Computed values

PtCu2Al [P4/mmm, No. 123], neutral point defect Al_{Pt}, 32-atom supercell, elemental reference states by SevenNet-l3i5 (machine-learned potential) → formation energy 1.29 eV